DFT results

compound	functional	mean density of states in a window of roughly ±0.4 eV centred on EF [states/eV per atom]
B2 ScAu	HSE03	0.551